DFT results

| crystal | case | method | remark | result |
|---|---|---|---|---|
| amorphous 5:1:6 indium-gallium-zinc oxide | O atom (bonded to 2 In and 1 Ga; to 1 In, 1 Ga and 2 Zn without the defect; 3.30 Å from the defect) at an O vacancy (charge 0; the missing O was bonded to 1 In, 1 Ga and 2 Zn; nearest metals Ga at 1.5 Å, In at 2.0 Å, Zn at 2.1 Å, Zn at 2.8 Å and Zn at 2.9 Å) | HSE06 on r2SCAN geometries | such values missed their lab check; a learned potential made the glass | quadrupole coupling C_Q of ¹⁷O 6.11 MHz |
| manganese cluster (n = 4) on a bare TaN(100) substrate in the distorted cubic phase | most stable cluster geometry obtained, surface reaction not included | DFT (PBEsol) | the same calculation in r2SCAN+rVV10 missed its lab check; rests on an intact structure that is metastable against reacting with the surface; a soft, vacancy-free slab, unlike the real crystal | binding energy per atom against isolated adatoms (positive if bound) 0.72 eV; energy to detach one atom as an isolated adatom 1.19 eV; binding energy per atom against free atoms (positive if bound) 3.25 eV; energy to split into adsorbed clusters of 2 and 2 atoms 1.03 eV |